fluorinated α-Al2O3(0001) with 10.2 F/nm², reaction Al(Me2amd)* + F* + H(Me2amd)(g) → Al(Me2amd)2* + HF(g) (Me2amd = N,N'-dimethylacetamidinate) at a top Al atom (originally bonded to 3 F and 3 O), with surface reconstruction, 1.37 nm² surface cell by rev-vdW-DF2//r2SCAN+rVV10 (remark: not checked against measurements; the surface has many rebuilt forms, and lower ones may exist) → ΔE_rxn for the ligand-uptake step 0.08 eV
six-coordinate site of α-AlF3(01-12), reaction Al(acac)* + F* + Hacac(g) → Al(acac)2* + HF(g) at a top Al atom (originally bonded to 6 F), 1.92 nm² slab cell by RPBE//r2SCAN+rVV10 (remark: not checked against measurements; a state may be metastable) → ΔE_rxn for the ligand-uptake step 1.65 eV
fluorinated (-111)-oriented slab of monoclinic HfO2 with 18.3 × 10¹⁴ fluorine atoms per cm², reaction Hf(CH3COO)* + F* + CH3COOH(g) → Hf(CH3COO)2* + HF(g) at a top Hf atom (originally bonded to 6 F; already out on the surface, 6.3 Å from its lattice site), with surface reconstruction, 1.31 nm² surface cell by r2SCAN+rVV10 (remark: not checked against measurements; the surface has many rebuilt forms, and lower ones may exist; the surface is metastable, as it has a lower form) → ΔE_rxn for the ligand-uptake step -0.53 eV
β-ZrF4(-111) surface, reaction Zr(Me2amd)2* + F* + H(Me2amd)(g) → Zr(Me2amd)3* + HF(g) (Me2amd = N,N'-dimethylacetamidinate) at a top Zr atom (originally bonded to 6 F), 1.80 nm² slab cell by RPBE//r2SCAN+rVV10 (remark: not checked against measurements) → ΔE_rxn for the ligand-uptake step 1.07 eV
LaCl3(10-10), reaction La(tfac)2* + Cl* + Htfac(g) → La(tfac)3* + HCl(g) (tfac = trifluoroacetylacetonate) at a top La atom (originally bonded to 8 Cl), 1.96 nm² cell by RPBE//r2SCAN+rVV10 (remark: not checked against measurements) → ΔE_rxn for the ligand-uptake step 0.98 eV
β-ZrF4(100) surface, reaction Zr* + F* + Hacnac(g) → Zr(acnac)* + HF(g) (acnac = 4-iminopent-2-en-2-olate) at a top Zr atom (originally bonded to 6 F), 1.54 nm² slab cell by RPBE//r2SCAN+rVV10 (remark: not checked against measurements) → ΔE_rxn for the ligand-uptake step 0.18 eV